{"formula": "a free-standing (110) film of 8 cation layers cut from polar orthorhombic (Pca21) ZrO2", "case": "polar axis c, with 1 HF taken up on each face per 37 Å² cell", "xc": "HSE06 on r2SCAN+rVV10 geometries", "remark": "not checked against measurements", "E_surf (mean of both faces, relative to the crystal and free HF at 0 K) [J/m²]": 0.40, "energy measured from the monoclinic (P21/c) bulk and a reservoir of free HF at 0 K [meV per cation]": 177.9, "total energy of the corresponding bulk phase relative to the bulk m-phase (P21/c) [meV per cation]": 62.7, "adsorption energy per HF relative to the bare film (negative if favorable) [eV]": -2.627}